Computed values

Mg3S2Se in Immm was studied in PBEsol (remark: doubtful), where its electron effective mass equals 0.32 mₑ.
MgCo6Ge6 in P6/mmm ((10-10) plane strained biaxially by +0.5%) was studied in PBE, where its density of states within about 0.4 eV of the Fermi energy equals 0.613 states/eV per atom, its E_strain equals 0.785 meV/atom and its mean in-plane stress (negative in compression) equals 1.732 GPa.